First-principles data

trigonal GeSi5C6 (P3m1) | GFN1-xTB (tight binding) | hole conductivity effective mass (directional harmonic mean): 0.694 m₀
rhombohedral CoVSi4 (R-3m) | DFT-PBEsol | V/N: 13.6 Å^3/atom
rhombohedral Al2PSb (R3m) | DFT-PBEsol | wavenumber of the lowest-lying optical phonon at the Brillouin zone centre (negative if imaginary): 69.21 cm⁻¹
hexagonal Hf4GaN3 (P63/mmc) | DFT-PBE | ΔEf: -1.57 eV/atom
AlPN2, free-standing 2D crystal, biaxial strain ε∥ = +0.8% | DFT-PBE | strain energy: 1.932 meV/atom | mean in-plane 2D stress (positive = tensile): 2.367 N/m
hexagonal EuTl3Sb2As (P63/mmc) | PBE+U | net magnetization: 1.04 μ_B/atom
AuBiBr4 (Cmmm) | PBE+D3(BJ) (remark: without LO-TO splitting) | highest optical phonon frequency at Γ: 173 cm⁻¹
hexagonal AgCl (P63mc) | PET-OMat-S (machine-learned potential) | incompressibility: 29 GPa; vs measured: AgCl (rock salt, Fm-3m): bulk modulus = 44.17 GPa (single crystal, from stiffness constants)
tetragonal SrHfO3, -0.8% equibiaxial strain in (001) | PET-MAD-S 1.6+D3(BJ) (machine-learned potential) | V/N: 13.4 Å^3/atom
rhombohedral MgRuO3 (R-3) | DFT-PBEsol | V/N: 10.3 Å^3/atom
monoclinic MoTiSe3Te (P21/m) | rev-vdW-DF2 | DOS near EF (about ±0.4 eV): 0.346 states/eV per atom
hexagonal SbTaC2 (P63mc) | DFT (LDA) (remark: doubtful: it relaxed to a cell whose proportions differ from the given one's by over 8%) | V/N: 17.5 Å^3/atom
rhombohedral CuCo3 (R-3m) | PW91 | net magnetization: 1.21 μ_B/atom
InAlSb2 (P-4m2) | DFT-PBEsol | conduction-band effective mass: 0.04 m₀
orthorhombic SnGeSe2 (Pmn21) | DFT (LDA) (remark: doubtful: it includes the strain energy of another functional's geometry) | ΔEf: -0.30 eV/atom
orthorhombic In2GaAlSbAs3 (Pmm2), -1% uniaxial strain parallel to [010] | GW (G0W0@PBE) | calculated bandgap energy: 0.77 eV
orthorhombic W3VS6Se2 (Imm2) | rev-vdW-DF2 (remark: doubtful) | DOS near EF (about ±0.4 eV): 0.260 states/eV per atom
monoclinic SnPtS2Se2 (Pm), P = 4 GPa | LAK | calculated minimum direct energy gap: 0.398 eV
rhombohedral InAlO3 (R-3c) | DFT-HSE06 | calculated minimum direct energy gap: 3.595 eV
LaLuO3 (P3m1), -1.2% biaxial strain in the (0001) plane | HSE06@PBE | calculated minimum direct energy gap: 6.162 eV; vs measured: unstrained LaLuO3 (perovskite, Pnma): optical gap = 5.6 eV
WMoTe4, free-standing 2D crystal, biaxial strain ε∥ = +0.8% | DFT-r2SCAN | conduction-band effective mass: 0.37 m₀
In3AlN2As2 (C2) | DFT-r2SCAN | V/N: 19.5 Å^3/atom
trigonal Mo2ReS6 (P3m1), P = 2 GPa | DFT-PBE (remark: doubtful) | highest spin moment of any atom: 0.000 Bohr magnetons
rhombohedral Cd7SeTe6 (R-3m) | PET-OMAD-S (machine-learned potential) (remark: without LO-TO splitting) | highest optical phonon frequency at Γ: 128 cm⁻¹